formula & symmetry & case & theory & core-level binding energy referenced to the VBM [eV] \\
\hline
SiNF & Pmn2$_{1}$, No. 31 & Si 2p3/2 core level & hybrid DFT (HSE06) & 99.74 \\